clean TiN(100), reaction MoOF4 → MoOF3* + F* at a full inhibitor layer of butanethiol (bound by BuSH → C4H9S* + ½ H2; 5.6 per nm²), less one molecule per cell,, lateral cell area 1.78 nm², under 10 Pa of gas; transition-state theory on rev-vdW-DF2//r²SCAN+rVV10 (remark: not checked against measurements; from a constrained structure, not a true saddle; the adsorbed precursor is ionized, so this holds only at about one per cell; the inhibitors move aside, over an unknown barrier; the reference layer relaxed to a lower form; the top may be a constrained point on the way into the layer; with estimated vibrations); k_B T² d ln k/dT for the reaction from the adsorbed state at 400 °C: 0.14 eV; log10(k/s⁻¹) from the adsorbed state at 400 °C: 11.1; log10 of the site-normalised forward rate (s⁻¹) at 400 °C, reverse step neglected: 3.1
amorphous In-Ga-Zn oxide (In:Ga:Zn = 4:1:1), O atom (bonded to 2 In and 1 Ga at 1.90 to 2.13 Å), defect-free, quenched sample 1; r²SCAN with semicore states (remark: such values missed their lab check; a learned potential made the glass); NQCC C_Q for ¹⁷O: 4.74 MHz
monoclinic Hf0.5Zr0.5O2, space group P21/c, doped with barium (3.12% of cation sites) and containing 1.56% compensating oxygen vacancies, film constrained in plane to the (111) net of the polar phase, biaxially strained by 0%, own lowest-energy orientation, alloy modeled by one Zr16Hf15BaO63 SQS; r²SCAN (remark: not checked against measurements); computed VBM–CBM gap (counting any defect levels): 4.13 eV
a-InGaZnO4 at a low density of 4.75 g/cm³, Ga atom (neighbours O at 1.87, 1.87 and 1.90 Å; H at 1.58 Å; nearest metal Ga at 2.81 Å; 1.58 Å from the defect) at an O vacancy holding one H (charge -1; as H on metal; the missing O was bonded to 1 Ga and 2 Zn; nearest metals Ga at 1.8 Å, Zn at 2.3 Å, Zn at 2.7 Å, In at 3.1 Å and Ga at 3.8 Å); HSE06 on r²SCAN geometries (remark: such values missed their lab check; a learned potential made the glass; metals trap two of the electrons, and in HSE06 such forms are almost never as stable as charge +1); ⁷¹Ga QCC (C_Q): 25.7 MHz; asymmetry parameter of the nuclear quadrupole interaction: 0.50
gaseous TaOCl2⁻, singlet, anion of: dichlorooxotantalum; ωB97X-D3(BJ); ω_harm (mode 1 of 6, numbered by increasing wavenumber): 89 cm⁻¹; ω_harm (mode 2 of 6, numbered by increasing wavenumber): 96 cm⁻¹; ω_harm (mode 3 of 6, numbered by increasing wavenumber): 208 cm⁻¹; ω_harm (mode 4 of 6, numbered by increasing wavenumber): 338 cm⁻¹; ω_harm (mode 5 of 6, numbered by increasing wavenumber): 363 cm⁻¹; ω_harm (mode 6 of 6, numbered by increasing wavenumber): 988 cm⁻¹
3-cation-layer brookite TiO2(210) slab in vacuum, Miller indices referred to a 9.2 × 5.4 × 5.1 Å cell, clean surface; r²SCAN+rVV10 (remark: not checked against measurements; the k-mesh can miss a band edge); χ (bulk CBM, two-surface average): 4.80 eV
Ru (ruthenium) [P63/mmc, hexagonal], substrate-free layer, 0.7 nm thick, parallel to the (10-10) plane, 6 atomic planes, Ru termination top and bottom with bulk-truncated d_12 = 0.78 Å, ordered H adsorption on the top side, coverage 8.7 atoms/nm²; PBEsol on rescaled r²SCAN geometries (remark: not checked against measurements); energy of adsorption per hydrogen atom from 1/2 H2, negative when bound, neglecting zero-point vibrations: -0.80 eV
Cu2O(100) with bridging OH at an areal density of 5.6/nm², standing in for copper's native oxide, bis(ethylcyclopentadienyl)ruthenium adsorbed on a full inhibitor layer of ethanol (bound by EtOH + OH* → C2H5O* + H2O; 5.6 per nm²), less one molecule per cell,, 1.43 nm² periodic slab model; r²SCAN+rVV10; d_min(H_molecule–H_inhibitor): 2.00 Å; height of the precursor Ru atom above the topmost heavy atom of the undisturbed layer: 1.8 Å; net QTAIM (Bader) charge of the adsorbed species: 0.01 e
amorphous In-Ga oxide (In:Ga = 1:1), O atom (bonded to 3 In and 1 Ga; 2.88 Å from the defect) at an O vacancy holding one H (charge +1; as H on metal; the missing O was bonded to 3 In; nearest metals In at 2.0 Å, In at 2.1 Å, In at 2.5 Å, Ga at 3.2 Å and In at 3.5 Å); HSE06 on r²SCAN geometries (remark: such values missed their lab check; a learned potential made the glass); NQCC C_Q for ¹⁷O: 2.28 MHz
GaAs (F-43m) with Te on 6.25% of the As sites (1.4×10²¹ cm⁻³), periodic array of neutral dopants, at the undoped r2SCAN lattice, no spin-orbit coupling; r²SCAN (remark: not checked against measurements); Fermi velocity relative to that of the undoped band, corrected for supercell zone folding: 0.99; fraction of spectral weight remaining in the unfolded band at the Fermi surface (FS): 98 %; Te-projected weight of the band at E_F: 3.9 %; percentage contribution of the replaced atom to the undoped band at the Fermi level: 2.4 %
Co [Fm-3m], interstitial B, ferromagnetic, most stable site, B next to 6 Co; RPBE (remark: rough, from a coarse k-mesh); trace of the relaxation volume tensor: 6.8 Å^3
wurtzite ZnO with Li on 4.17% of the cation sites and In on 4.17% of the cation sites, stress-free, one quasi-random Zn44Li2In2O48 cell; LDA (remark: not checked against measurements); κ_⊥ (static, perpendicular to c, fixed strain): 9.56; static relative permittivity ε_r along c at constant strain: 10.40
CH3NHCHC* → CH2NHCHC* + H* on Ni(111); rev-vdW-DF2 (remark: not checked against measurements); ΔE_rxn (species adsorbed separately): 0.15 eV
N dopant at the O site of amorphous In-Ga-O with cation ratio In:Ga = 3:1, site: O, original bonds: O–In 2.06 Å, O–In 2.07 Å, O–In 2.10 Å; r²SCAN (remark: a learned potential made the glass; not checked against measurements, and a related check on crystals missed; the RPA puts such levels lower in energy; one site in one model; in a larger cell the conduction band may take its electrons); (+1/-1) defect level below the bottom of the conduction band: 0.00 eV
3C-silicon carbide [F-43m, cubic], Zr incorporated on the Si sublattice, charge-neutral; r²SCAN; onsite force constant Φ_ii of the zirconium atom along any direction: 26.2 eV/Å²
the reaction Al(N(CH3)2)2Cl* → Al(N(CH3)2)2* + Cl* on Al-terminated Al3Ti(110); harmonic transition-state theory on r²SCAN+rVV10//rev-vdW-DF2 (remark: the same calculation in rev-vdW-DF2 missed its lab check on barriers); decadic logarithm of the forward rate coefficient in s⁻¹ at 200 °C: 7.9; decadic logarithm of the forward rate coefficient in s⁻¹ at 300 °C: 8.8; decadic logarithm of the forward rate coefficient in s⁻¹ at 400 °C: 9.5; log10 k_b (s⁻¹ per site, unit coverages) at 300 °C: 11.0; log10 γ at 300 °C, γ = reaction probability per gas-surface collision: 0.0
threefold-coordinated Ge atom with one dangling bond and three Ge neighbours, near the interface between GeO2 and Ge(001), 0.9 Å into the Ge from interface 1, total charge 0, reaction: Ge-H + HF → Ge-F + H2; HISS (remark: one path at one site in one model; may include a change elsewhere in the stack; not checked against measurements); activation energy of the forward reaction: 1.88 eV; reverse activation energy: 1.59 eV; ΔE = E_final − E_initial: 0.29 eV
gas-phase reaction Y(EtCp)3 → Y(EtCp)2 + EtCp; a collision-limit estimate on ωB97M-V//PBE0-D3(BJ) (remark: not checked against measurements); upper limit of log10 k∞ (k∞ in s⁻¹) at 200 °C: -23.5; upper limit of log10 k∞ (k∞ in s⁻¹) at 300 °C: -15.7; upper limit of log10 k∞ (k∞ in s⁻¹) at 400 °C: -10.2
aqueous conversion of [Cu(C6H4O2)2]²⁻ (square planar, doublet, ligand bound by 4 phenolic O) to [Cu(C6H4O2)(C6H5O2)(OH)]²⁻ (square planar, doublet, ligand bound by 3 phenolic O, protonated at phenolic O), balanced by liquid water; ligand, in any protonation state: catecholate; ωB97M-V/SMD//B3LYP-D4 with no outer waters (remark: not checked against measurements); standard Gibbs free energy change at 25 °C: 36.9 kJ/mol
amorphous Ga-Zn-O with Ga:Zn = 5:1, Ga atom (bonded to 5 O at 1.86 to 2.07 Å), quenched, defect-free, sample ID 2; r²SCAN (remark: such values missed their lab check; a learned potential made the glass); ⁷¹Ga QCC (C_Q): -17.3 MHz; asymmetry parameter of the nuclear quadrupole interaction: 0.83
pair of neutral Fe and Kr atoms in vacuum, energies in the center-of-mass system, classical scattering by the repulsive branch of the lowest state identified; scalar-relativistic PBE0 (remark: not checked against measurements); elastic momentum-transfer cross section Q_m at 100 eV: 3.85 Å²; elastic momentum-transfer cross section Q_m at 300 eV: 2.38 Å²; elastic momentum-transfer cross section Q_m at 1000 eV: 1.29 Å²; elastic momentum-transfer cross section Q_m at 3000 eV: 0.649 Å²
HF on the α-cristobalite SiO2(101) facet with 4.9 Si–CH3 moieties per nm², molecular adsorption, coverage 0.61 nm⁻²; r²SCAN+rVV10 (remark: not checked against measurements); adsorption energy, negative when adsorption is favourable: -0.47 eV
hydroxylated cubic bixbyite In2O3(111) at a bridging OH coverage of 3.4 per nm², band of the bend of OH bonded to Hf and In (the lower in wavenumber of 2 such; one mode per cell) at the reacting site after the step O-H* + HfCl4 → O-HfCl3* + HCl, slab model with a cell area of 1.8 nm²; rev-vdW-DF2 (remark: such values missed their lab check in r2SCAN+rVV10; noisy force constants; the product may have lower forms); vibrational frequency in the harmonic approximation: 497 cm⁻¹
electron-impact production of Cl⁺ from gaseous GeCl with neutral Ge and 2 free electrons in the final state; PBE0-D3(BJ)//ωB97X-D3(BJ) (remark: not checked against measurements; an atom's spin-orbit lowering may be too small); E_th (thermochemical, 0 K): 17.07 eV
single-layer MoSe2 capped with one MoSSe layer (Se-Mo-S, S outermost) in AbA-CbC stacking order, bottom-up stacking notation, uppercase anions, strained into a commensurate 1×1 cell; optB86b-vdW (remark: not checked against measurements); change in electrostatic potential from the bottom vacuum to the top vacuum: -735.8 mV; interlayer shear mode of rigid layers: 12.0 cm⁻¹; rigid-layer compressional mode frequency: 27.9 cm⁻¹
MgBr2⁻ + MgBr2 product channel of electron attachment to [MgBr2]2 in the gas phase; r²SCAN-D4//ωB97X-D3(BJ) (remark: not checked against measurements); E_th (thermochemical, 0 K): 0.39 eV
sinoite (disilicon dinitride oxide), vacancy–F defect pair (V(N)–F(O)), charge state +1, total spin 1/2, approximate point group C1; PBEsol on HSE06 geometries (remark: this charge is never the stable one); spin population summed over all F atoms: 0.02 electrons; spin population summed over all N atoms: 0.20 electrons; spin population summed over all O atoms: 0.09 electrons; spin population summed over all Si atoms: 0.69 electrons
amorphous In-Zn oxide (In:Zn = 1:2), O atom (bonded to 2 In and 2 Zn; 3.39 Å from the defect) at an O vacancy holding one H (charge +1; as H on metal; the missing O was bonded to 2 In and 2 Zn; nearest metals Zn at 2.0 Å, Zn at 2.1 Å, In at 2.1 Å, In at 2.4 Å and Zn at 3.4 Å); HSE06 on r²SCAN geometries (remark: such values missed their lab check; a learned potential made the glass); NQCC C_Q for ¹⁷O: -3.70 MHz
the gas-phase reaction GaCl2(NEt2) → GaCl2(NHEt) + C2H4; PBE0-D3(BJ) (remark: not checked against measurements); enthalpy of activation at 298 K (one step): 287.0 kJ/mol; ΔS‡ (298 K, 1 bar), one step: 5 J/(mol K)
Al(CH2CHCH2)(C2H5)* dissociation into Al(CH2CHCH2)* and C2H5* on the Al/Co-terminated CoAl(110) surface; r²SCAN+rVV10//rev-vdW-DF2 (remark: the same calculation in rev-vdW-DF2 missed its lab check; the slab's lower magnetic state isn't used); activation energy (E_a) relative to the adsorbed reactant state: 1.05 eV
regular silicon-silicon bond near the interface of SiO2 on Si0.75Ge0.25(001) biaxially strained to match silicon, 1.6 Å into the Si0.75Ge0.25 from interface 1, total charge 0, reaction: Si-Si + NH3 → Si-NH2 + H-Si; RPBE + transition-state theory with a kT/h prefactor (remark: one path at one site in one model; the start differs between HSE06 and r2SCAN; not checked against measurements); order of magnitude, log10(k/s⁻¹), of the forward rate with zero-point vibrational energy correction at 125 °C: -15.2; order of magnitude, log10(k/s⁻¹), of the forward rate with zero-point vibrational energy correction at 400 °C: -3.5
HCl* dissociation into Cl* and H* on O-precovered, Si-terminated tetragonal MoSi2(112) (14.5 O/nm²), periodic surface cell of 1.24 square nanometres; rev-vdW-DF2 (remark: the layer has a lower arrangement that the search missed; the surface itself rearranges; the layer rearranges into a higher form than its reference, and a lower one may exist; may include a further rebuilding of the surface); Cl-H bond length in the transition state (breaking bond): 1.49 Å; TS imaginary mode frequency with a frozen slab (absolute value): 411 cm⁻¹; Q_ads^TS (Bader, net): -0.23 e; zero-point energy correction to the forward activation energy: -0.08 eV